DFT results

Within r²SCAN+rVV10, against HSE06's band edges, a Zn-on-Ga substitution in LiGaS2 (lithium thiogallate) [I-42d, #122] is found to have a dopant acceptor level above the valence-band top of 0.77 eV and a defect's deepest level, from the nearer band edge of 0.77 eV.
Within r²SCAN+rVV10, against HSE06's band edges, a Sb-on-Te substitution in trirutile Al2TeO6 is found to have a dopant acceptor level above the valence-band top of 0.95 eV and a defect's deepest level, from the nearer band edge of 0.95 eV.